Crystal  System  Functional  Remark  Quadrupole coupling C_Q of ¹⁷O [MHz]
a-InGaZnO₄ (cooling rate 270 K/ps)  O atom (bonded to 3 In and 1 Ga at 1.95 to 2.29 Å), no defects, quench #3  r2SCAN with semicore states  such values missed their lab check; a learned potential made the glass  -2.49